With DFT-r2SCAN, we obtain for a neutral Pt-site vacancy in C2 Pt1 Ti3 [P6_3/mmc] (48-atom simulation cell, with respect to the elemental phases) a formation energy E_f of 2.36 eV.
With SevenNet-0 (machine-learned potential), we obtain for a neutral Ta-site vacancy in Pt4 Ta1 [C2/m] (Pt-rich limit, 30-atom supercell) a formation energy E_f of 0.46 eV.